DFT results

## Ag3AuS2 (Ibam)
GGA-PBEsol results
remark: doubtful: it relaxed to a cell whose proportions differ from the given one's by over 8%
electron effective mass m*: 0.19 m_0

## RbTlCdSe2 (C2/m)
HISS results
electron effective mass m*: 0.56 m_0

## AgBi2O3F (P21/m)
r²SCAN results
electron effective mass m*: 0.81 m_0

## monoclinic CoTeI (C2/m)
TM results
electron effective mass m*: 0.50 m_0

## rhombohedral Sr4Pb4S4Te3Se (R3m)
GGA-PBEsol results
electron effective mass m*: 0.21 m_0

## Na4H4Cl5F3 (Cm)
GGA-PBEsol results
electron effective mass m*: 0.47 m_0

## tetragonal Al4SnGeTe2 (I-4)
HSE06 results
electron effective mass m*: 0.20 m_0

## triclinic Ag4Cd2Si2SeSTe6 (P1)
r²SCAN results
electron effective mass m*: 0.12 m_0

## tetragonal Ga2Te5 (I4/m)
PBEsol+D3(BJ) results
electron effective mass m*: 0.12 m_0

## rhombohedral Co3RhTe4Br4 (R3m)
HSE06 results
electron effective mass m*: 0.53 m_0

## orthorhombic Ti3SnO8 (Immm)
HSE06 results
electron effective mass m*: 0.85 m_0

## monoclinic HfPt2S3Se3 (Cm)
r2SCAN+D3(BJ) results
electron effective mass m*: 0.47 m_0

## epsilon-InSe, sheet, 2 layers
rev-vdW-DF2 results
electron effective mass m*: 0.15 m_0

## SrPb2O2Cl2 (C2/m), sheet, 3 layers
HSE06 results
electron effective mass m*: 0.52 m_0

## Cs2ZnSi (Cmcm)
r²SCAN results
remark: doubtful
electron effective mass m*: 0.49 m_0

## rhombohedral Cs4RbCuSb2 (R-3m)
r²SCAN results
electron effective mass m*: 0.23 m_0

## monoclinic LaAlTaNbO8 (P2)
TASK results
remark: doubtful
electron effective mass m*: 4.74 m_0

## orthorhombic KSnH (Ama2)
TASK results
electron effective mass m*: 0.55 m_0

## monoclinic PbCdBr2I2 (C2/m), sheet, 4 layers
rVV10 results
electron effective mass m*: 0.33 m_0

## monoclinic K6H4ClF (C2/m)
GGA-PBEsol results
electron effective mass m*: 0.54 m_0

## In2SiS3 (P-1), sheet, 1 layer
LDA results
electron effective mass m*: 0.78 m_0

## LiLa2TaO6 (R-3)
BLYP results
remark: doubtful
electron effective mass m*: 2.29 m_0

## Cd3Zn3S4Se2 (C2)
r2SCAN+SOC results
electron effective mass m*: 0.15 m_0

## AlGeP (P3m1)
HSE06 results
electron effective mass m*: 0.34 m_0

## trigonal LaCu2InO4 (P-3m1)
GGA-PBEsol results
electron effective mass m*: 0.42 m_0

## In3Ga5Se4S4 (Pm), sheet, 1 layer
rVV10 results
electron effective mass m*: 0.20 m_0

## monoclinic MgInSiN3 (Cc)
GGA-PBEsol results
electron effective mass m*: 0.28 m_0

## monoclinic As4O2SeS3 (Cm)
r2SCAN+rVV10 results
electron effective mass m*: 0.50 m_0

## LiCuAg2Cl4 (I-42m)
WC results
electron effective mass m*: 0.33 m_0

## monoclinic Ge2Mg2SeS2Te (Cm)
r²SCAN results
electron effective mass m*: 0.41 m_0

## B4PAs2Sb (R3m)
MVS results
electron effective mass m*: 0.30 m_0

## monoclinic TaWReS6 (Cm)
HSE12s+SOC results
electron effective mass m*: 0.69 m_0